Calculated properties

crystal, case, method, remark, free-surface segregation energy from a substitutional site in bulk MoSi2 (negative if bound) (solute on the MoSi2 fracture surface) [eV]
Al substituting for Si at the coincidence interface of tetragonal MoSi2(110) with two sheets of graphene, "one solute atom per 0.71 nm², matched at 4:13 surface cells, rotated by 13.9°, graphene strained by 2.1% and 1.8%", r2SCAN+rVV10, "not checked against measurements; an idealized interface, with no sites tried inside the graphene", -0.27
C on the Si site at the tetragonal MoSi2(110)‖bcc Ta(110) coincidence interface, "area per solute 1.06 nm², surface cell ratio 3:7, relative rotation 24.7°, residual Ta strain 1.4% / -3.1%", r²SCAN, "not checked against measurements; an idealized interface, with no sites tried inside the Ta; the conductor would break within itself first", -1.61